Computed values

At the GLLB-SC level, ordered GeS0.5Te0.5 [Cm] shows a calculated direct band gap of 0.797 eV.